DFT results

compound  system  method  remark  result
NbF5 + SiH4 → Nb(SiH3)F4 + HF (silylation, gas phase)  -  ωB97M-V//ωB97X-D3(BJ)  not checked against measurements  activation enthalpy ΔH‡ at 298 K for the singlet pathway from isolated reactants 175.0 kJ/mol
gas-phase abstraction from SiCl4 by atomic hydrogen to form SiCl3 and HCl  -  PW6B95-D3(BJ)//ωB97X-D3(BJ)  the same calculation in ωB97M-V missed its lab check on activation energies  enthalpic barrier at 298 K from infinitely separated reactants along the doublet reaction path 66.7 kJ/mol
gas-phase reaction CH3C(O)OH + Si(OCH3)(OSiH3)3 → CH3OH + Si(OSiH3)3(OC(O)(CH3))  second reactant: a molecular model of a methoxy group; surface modeled: silica  PBE0-D3(BJ)//ωB97X-D3(BJ)  not checked against measurements  activation enthalpy ΔH‡ at 298 K for the singlet pathway from isolated reactants 16.9 kJ/mol
gas-phase reaction BH2(nPr) → BH3 + propene  -  r²SCAN-D4//ωB97M-V  the same calculation in ωB97M-V missed its lab check; the saddle lies below the separated products  one-step enthalpy of the transition state relative to the reactants at 298 K 66.0 kJ/mol